Computed values

rVV10 predicts that BiTeBr (space group Pnma, No. 62) has a lowest zone-center optical phonon frequency (negative if imaginary) of 19.03 cm⁻¹.

MACE-MPA-0 (machine-learned potential) gives wurtzite AlP (space group P63mc, No. 186) (+2% biaxial strain in the (0001) plane, other dimensions held) a lowest zone-center optical phonon frequency (negative if imaginary) of 113.1 cm⁻¹.

SevenNet-0 (machine-learned potential) predicts that Co2AgTi (space group P-6m2) has a lowest zone-center optical phonon frequency (negative if imaginary) of 68.83 cm⁻¹.

PBEsol gives Ag2PdH4 (space group I4/mmm, No. 139) a lowest zone-center optical phonon frequency (negative if imaginary) of -349.6 cm⁻¹.

PET-OMat-S (machine-learned potential) predicts that Ni4GeSi3 (space group Pm) has a lowest zone-center optical phonon frequency (negative if imaginary) of 137.8 cm⁻¹.

SevenNet-l3i5+D3(BJ) (machine-learned potential) gives ZrSi5N8 (space group R-3m, No. 166) a lowest zone-center optical phonon frequency (negative if imaginary) of 143.1 cm⁻¹.

LDA predicts that ordered Sn0.25Ge0.5Si0.25O2 (space group Cmm2, No. 35) has a lowest zone-center optical phonon frequency (negative if imaginary) of 144.6 cm⁻¹.

SevenNet-0 (machine-learned potential) gives InGaAsSb (space group Pmm2) a lowest zone-center optical phonon frequency (negative if imaginary) of 64.61 cm⁻¹.

PBEsol+D3 predicts that ordered Al0.5Ga0.5Sb (space group P-4m2, No. 115) has a lowest zone-center optical phonon frequency (negative if imaginary) of 54.09 cm⁻¹.

Measurements on unstrained PbTiO3 (P4mm) find an electronic permittivity of 7 (300 K) and a refractive index of 2.668 (ceramic, at 633 nm). PBE gives tetragonal PbTiO3 (space group P4mm, No. 99) (-0.75% uniaxial strain along [110]) a lowest zone-center optical phonon frequency (negative if imaginary) of 93.83 cm⁻¹, a direction-averaged optical dielectric constant of 6.133 and an isotropically averaged refractive index n(λ → ∞) of 2.477.

As measured, unstrained SiO2 (quartz, P3121) has a refractive index of 1.55 (average index) and a size of the birefringence of 0.0091 (single crystal, at 589 nm, positive uniaxial). As measured, unstrained SiO2 (α-quartz, P3121) has an electronic permittivity of 2.4. PBEsol predicts that α-quartz SiO2 (-1% biaxial strain in the (0001) plane) has a lowest zone-center optical phonon frequency (negative if imaginary) of 125.3 cm⁻¹, a direction-averaged optical dielectric constant of 2.507, an isotropically averaged refractive index n(λ → ∞) of 1.583 and a birefringence (ne − no) of 0.016.

SevenNet-0 (machine-learned potential) predicts that Mn2FeO3 (space group P-3m1, No. 164) has a lowest zone-center optical phonon frequency (negative if imaginary) of -108.0 cm⁻¹.

PET-MAD-S 1.6 (machine-learned potential) gives CuTa (space group Cmcm, No. 63) (remark: doubtful: it relaxed to a cell whose proportions differ from the given one's by over 8%) a lowest zone-center optical phonon frequency (negative if imaginary) of 105.6 cm⁻¹.

rVV10 gives HfPtSe4 (space group P2/m, No. 10) a lowest zone-center optical phonon frequency (negative if imaginary) of -74.53 cm⁻¹.

PET-OMat-S (machine-learned potential) predicts that TiW5N6 (space group C2/m) has a lowest zone-center optical phonon frequency (negative if imaginary) of -206.9 cm⁻¹.

SevenNet-0 (machine-learned potential) gives NaZnHF2 (space group Pmmm, No. 47) a lowest zone-center optical phonon frequency (negative if imaginary) of -99.12 cm⁻¹.

PW91 gives S (space group P3121) (remark: doubtful: it relaxed to a cell whose proportions differ from the given one's by over 8%) a lowest zone-center optical phonon frequency (negative if imaginary) of 95.90 cm⁻¹.

PET-OMat-S (machine-learned potential) gives Cr4MoCAs4 (space group P3m1, No. 156) a lowest zone-center optical phonon frequency (negative if imaginary) of 83.47 cm⁻¹.

PET-OMat-S+D3(BJ) (machine-learned potential) predicts that ordered AlSe0.5S0.5 (space group P-6m2, No. 187) (+1.6% biaxial strain in the (0001) plane) has a lowest zone-center optical phonon frequency (negative if imaginary) of 10.52 cm⁻¹.

SevenNet-l3i5 (machine-learned potential) predicts that YInTeSe (space group R3m) has a lowest zone-center optical phonon frequency (negative if imaginary) of 39.69 cm⁻¹.

PBE predicts that cubic TiC (-1% uniaxial strain along [001]) has a lowest zone-center optical phonon frequency (negative if imaginary) of 511.0 cm⁻¹.

PBE gives NbC (space group P-6m2, No. 187) (on the lattice of WC) a lowest zone-center optical phonon frequency (negative if imaginary) of 578.1 cm⁻¹.

rigid-ion Morse (force field) gives MgTiO3 (space group I4/mcm, No. 140) a lowest zone-center optical phonon frequency (negative if imaginary) of -224.1 cm⁻¹.

PET-OMAD-S (machine-learned potential) predicts that rhombohedral LaGaO3 (+1.5% biaxial strain in the (0001) plane, other dimensions held) has a lowest zone-center optical phonon frequency (negative if imaginary) of -46.25 cm⁻¹.

r²SCAN predicts that ordered In0.4Al0.6P0.8As0.2 (space group R3m, No. 160) has a lowest zone-center optical phonon frequency (negative if imaginary) of 45.45 cm⁻¹, a direction-averaged optical dielectric constant of 8.304, an isotropically averaged refractive index n(λ → ∞) of 2.882 and a birefringence (ne − no) of 0.036.

MACE-MPA-0 (machine-learned potential) predicts that NiBi2SnO6 (space group Cm, No. 8) (remark: not the ground state) has a lowest zone-center optical phonon frequency (negative if imaginary) of -39.58 cm⁻¹.

PET-OMat-S (machine-learned potential) predicts that Ti3MoSi4 (space group Pm, No. 6) has a lowest zone-center optical phonon frequency (negative if imaginary) of 166.8 cm⁻¹.

LDA gives lonsdaleite Ge (-2.4% biaxial strain in the (0001) plane) a lowest zone-center optical phonon frequency (negative if imaginary) of 54.78 cm⁻¹.

Measurements on unstrained BaFCl (tetragonal, P4/nmm) find a refractive index of 1.64 (at 589 nm, single index listed). PBE gives matlockite-type BaFCl (space group P4/nmm, No. 129) (+0.8% biaxial strain in the (001) plane) a lowest zone-center optical phonon frequency (negative if imaginary) of 75.94 cm⁻¹, a direction-averaged optical dielectric constant of 2.912, an isotropically averaged refractive index n(λ → ∞) of 1.707 and a birefringence (ne − no) of -0.009.

PET-OMat-S (machine-learned potential) predicts that Ca2Ti2MnO8 (space group C2/m, No. 12) (+1% biaxial strain in the (001) plane) has a lowest zone-center optical phonon frequency (negative if imaginary) of 70.23 cm⁻¹.

revPBE gives RbInZr2O6 (space group I-42m) (at 4 GPa) a lowest zone-center optical phonon frequency (negative if imaginary) of -139.3 cm⁻¹.

MACE-MPA-0 (machine-learned potential) gives alpha-CTa2 (space group P-3m1, No. 164) a lowest zone-center optical phonon frequency (negative if imaginary) of 114.0 cm⁻¹.